Calculated properties

r2SCAN+U run on WMnSr2O6 (space group P2_1/c, no. 14) finished: E_form = -2.79 eV/atom
r2SCAN meta-GGA run on La3Ru7 (space group R-3m) finished: E_form = 0.09 eV/atom
r2SCAN+rVV10 run on Cr2CoCuTe6 (space group Cm, no. 8) finished: E_form = -0.20 eV/atom
r2SCAN meta-GGA run on B2S3 (boron sulfide) (space group I2_13, no. 199) finished: E_form = -0.41 eV/atom [measured: B2S3 (phase not stated): formation enthalpy = -252.4 kJ/mol (298 K)]